Simulation summary

Formula  System  Theory  Remark  Result
SiO$_{2}$(101) surface (α-cristobalite) bearing 4.9 OH/nm² as single silanols  reaction O-Hf(C5H5)(NMe2)2* + H2S → O-Hf(C5H5)(NMe2)(SH)* + HNMe2 (co-reactant's ligand exchange; following O-H* + HfCp(NMe2)3 → O-Hf(C5H5)(NMe2)2* + HNMe2; the grafted Hf is bonded to one O of the surface), surface supercell of 1.63 nm²  transition-state theory on rev-vdW-DF2//r²SCAN+rVV10  r2SCAN+rVV10 missed its lab check on barriers; a lower path may exist  log10 of the reaction rate per free site in s⁻¹ from the gas at 1 Torr and 100 °C -1.1; log10 of the reaction rate per free site in s⁻¹ from the gas at 1 Torr and 200 °C -0.3; log10 of the reaction rate per free site in s⁻¹ from the gas at 1 Torr and 300 °C 0.3; log10 of the reaction rate per free site in s⁻¹ from the gas at 1 Torr and 400 °C 0.7; log10(k/s⁻¹) from the adsorbed state at 100 °C 4.3; log10(k/s⁻¹) from the adsorbed state at 200 °C 6.1
F-covered Si(111) with one adatom bound to each topmost Si  etch step (*Si)SiF3 + HCl(g) → *SiH + SiClF3(g) (HCl breaking the last Si-Si back bond; once the site has reacted with 2 F2), in-plane cell area of 1.15 nm²  transition-state theory on r²SCAN+rVV10  this method missed its lab check on barriers; a lower path may exist; an adsorbed atom starts beneath the surface; other bonds change too  log10 of the reaction rate per free site in s⁻¹ from the gas phase at 1 Torr and 25 °C -21.5; log10 of the reaction rate per free site in s⁻¹ from the gas phase at 1 Torr and 250 °C -11.1; log10 of the reaction rate per free site in s⁻¹ from the gas phase at 1 Torr and 600 °C -5.4; log10(k/s⁻¹) for barrier crossing from the adsorbed state at 25 °C -14.0
otherwise H-terminated Si(110)  reaction PH3(g) → PH2* + H* (dissociative adsorption; PH2 goes to the Si atom and H to the Ge atom) at two bonded surface atoms (bare Si and bare Ge), surface supercell of 1.25 nm²  transition-state theory on rev-vdW-DF2//r²SCAN+rVV10  r2SCAN+rVV10 missed its lab check on barriers  log10 of the reaction rate per free site in s⁻¹ from the gas at 1 Torr and 400 °C 3.4; log10 of the reaction rate per free site in s⁻¹ from the gas at 1 Torr and 600 °C 3.1; log10 of the reaction rate per free site in s⁻¹ from the gas at 1 Torr and 800 °C 3.0; log10 of the reaction rate per free site in s⁻¹ from the gas at 1 Torr and 1000 °C 3.0; log10(k/s⁻¹) from the adsorbed state at 400 °C 7.9; log10(k/s⁻¹) from the adsorbed state at 600 °C 9.0
a-Si$_{3}$N$_{4}$ with 4.3 NH$_{2}$/nm² and 4.3 NH/nm²  etch step (*N)Si(OH)3 + H2O(g) → *NH + Si(OH)4(g) (H2O breaking the last Si-N back bond; once the site has reacted with 2 H2O), four-coordinate Si site, Si-O = 1.62/1.64/1.64 Å and Si-N = 1.75 Å in the initial state, 1.75 Å bond dissociates, 1.16 nm² periodic cell  transition-state theory on rev-vdW-DF2//r²SCAN+rVV10  r2SCAN+rVV10 missed its lab check on barriers; its edge-sharing tetrahedra may be unusually reactive; one patch of a glass that a learned potential made; one site of one small amorphous model; the surface is metastable, as it has a lower form  log10 of the reaction rate per free site in s⁻¹ from the gas phase at 1 Torr and 25 °C -15.7; log10 of the reaction rate per free site in s⁻¹ from the gas phase at 1 Torr and 250 °C -8.1; log10 of the reaction rate per free site in s⁻¹ from the gas phase at 1 Torr and 600 °C -3.9; log10(k/s⁻¹) for barrier crossing from the adsorbed state at 25 °C -12.3; log10(k/s⁻¹) for barrier crossing from the adsorbed state at 250 °C -1.9; log10(k/s⁻¹) for barrier crossing from the adsorbed state at 600 °C 3.6
clean Ge(001)-2×1, strained by −1.5% in its plane  reaction SiH2Cl2(g) → SiHCl2* + H* (dissociative adsorption) at the two atoms of one dimer (bare Ge and bare Ge), 2.48 nm² cell  transition-state theory on HSE06-D3(BJ)//r²SCAN+rVV10  r2SCAN+rVV10 missed its lab check on barriers  log10 of the reaction rate per free site in s⁻¹ from the gas at 1 Torr and 300 °C 0.6; log10 of the reaction rate per free site in s⁻¹ from the gas at 1 Torr and 400 °C 0.7; log10 of the reaction rate per free site in s⁻¹ from the gas at 1 Torr and 500 °C 0.8; log10(k/s⁻¹) from the adsorbed state at 300 °C 6.6; log10(k/s⁻¹) from the adsorbed state at 400 °C 7.3; log10(k/s⁻¹) from the adsorbed state at 500 °C 7.8
Si(001)-(2×1):H with a single C atom directly beneath the reaction site  reaction Si2H6(g) + H* → SiH3* + SiH4(g) (exchange with a surface group; the molecule's Si atom gives one of its own H atoms to the leaving group, and takes the surface's) at a surface Si atom, surface supercell of 2.36 nm²  transition-state theory on RPBE//r²SCAN+rVV10  not checked against measurements  log10 of the reaction rate per free site in s⁻¹ from the gas at 1 Torr and 400 °C -12.7; log10 of the reaction rate per free site in s⁻¹ from the gas at 1 Torr and 600 °C -9.2; log10 of the reaction rate per free site in s⁻¹ from the gas at 1 Torr and 800 °C -6.9; log10 of the reaction rate per free site in s⁻¹ from the gas at 1 Torr and 1000 °C -5.3